Computed values

* CaZnIn₄, (110)-oriented film, about 13 Å thick (on the ordered crystal's own axes): PBEsol lattice constant a 7.428 Å, lattice constant b 8.944 Å, mean distance to the nearest neighbour 2.870 Å, height between the outermost atoms 12.11 Å
* Sr₃B₂O₆ in R3̄c, gallium at the boron position, 1 in 8: PET-OMat-S (machine-learned potential) substitution energy 3.3 eV